crystal; space group; system; method; remark; result
gallium(III) phosphide; -; silicon interstitial, Δμi = 0 for all elements, relative to the elemental phases; DFT-HSE06; "a lower state may be missing; the guest may have taken a host atom's site; not checked against measurements"; "formation energy with Fermi level at valence band top (charge 0) 4.88 eV; formation energy with Fermi level at valence band top (charge -1) 6.50 eV; formation energy with Fermi level at valence band top (charge -2) 8.27 eV"
a 2-atom Al cluster on bare β-Mo2N(001); -; lowest form found, unreacted with the surface; DFT-PBEsol; the same calculation in r2SCAN+rVV10 missed its lab check; "binding energy per atom against isolated adatoms (positive if bound) -0.01 eV; energy to detach one atom as an isolated adatom -0.01 eV; energy per atom relative to the bulk metal -0.34 eV; binding energy per atom against free atoms (positive if bound) 4.15 eV"
GaMe3 adsorbed on bare hexagonal La2O3(0001); -; intact molecule, surface coverage 0.83 nm^-2; r²SCAN+rVV10; not checked against measurements; adsorption energy (negative if bound) -1.85 eV
InAl7N8; Cm; Mg on In's site, an ordered alloy; DD-RSH-CAM; this method missed its lab check; "transition level above valence band (0/-1) 1.25 eV; transition level below conduction band (0/-1) 3.98 eV"